{"compound": "InGaZnO4 (amorphous, low density, 5.53 g/cm³)", "system": "O atom (neighbours Zn at 1.95 Å (which has 4 O), In at 2.17 Å (3 O), In at 2.19 Å (5 O), In at 2.25 Å (5 O); 2.82 Å from the defect) at an O vacancy holding one H (charge 0; as H on metal; the missing O was bonded to 4 In; nearest metals In at 2.2 Å, In at 2.3 Å, In at 2.6 Å, In at 2.7 Å and Ga at 3.6 Å)", "method": "HSE06 on r2SCAN geometries", "remark": "a learned potential made the glass; this form is never the stable one in HSE06", "s-projected atomic spin population (PAW sphere) [electrons]": 0.011, "spin-up minus spin-down p occupancy of the atom's PAW sphere [electrons]": 0.093}